Computed values

| crystal | symmetry | functional | remark | total magnetic moment per atom [Bohr magnetons per atom] |
|---|---|---|---|---|
| CaZnS2 | Cmc21 | r²SCAN | - | 0.00 |
| Ni2NbSn | Fm-3m | r²SCAN | - | 0.00 |
| rutile-type ZrO2 | P42/mnm | r²SCAN+U | - | 0.00 |
| ScInHfS5 | R3m | r²SCAN+rVV10 | - | 0.00 |
| AgCuRhTiO4 | P4/nmm | r²SCAN+U | - | 0.12 |
| Sr5P3 | R-3m | r²SCAN | the magnetic order is undecided | 0.10 |
| BaMnCrO6 | P21/m | r²SCAN+U | the magnetic order is undecided | 0.33 |
| PtHfIrO6 | P42nm | r²SCAN | - | 0.11 |
| LiCu3Al4Te8 | P-4 | r²SCAN | - | 0.00 |
| SrMnGa2O6 | P42/mmc | r²SCAN+U | - | 0.00 |
| CrTiSe2 | P-3m1 | r²SCAN | - | 0.00 |
| stibiocolumbite (NbSbO4) | - | HSE06 | - | 0.00 |
| Cs3Mn3InAsF9 | I-42m | r²SCAN | - | 0.00 |
| Ba3YWAs5 | P21/c | r²SCAN | - | 0.00 |
| MnFeO2(OH) | I41/a | r²SCAN+U+rVV10 | - | 0.83 |
| Zn2CoF6 | Cmmm | r²SCAN+U | - | 0.00 |
| EuNi3N3 | P4/nmm | r²SCAN | the magnetic order is undecided | 0.67 |
| Th7Hf3O20 | P1 | r²SCAN | - | 0.00 |
| MgInSiN3 | Pna21 | r²SCAN | - | 0.00 |
| Sc2TiSnO6 | P21/m | r²SCAN+rVV10 | - | 0.00 |
| CoPd4Cu3 | Im-3m | r²SCAN | - | 0.35 |
| K5TbCu8F32 | P422 | HSE06 | 4f moments left out | 0.00 |
| Mn4PbAs2 | P63/mmc | SCAN | - | 0.00 |
| AlVO3 | C2/c | r²SCAN+U | - | 0.00 |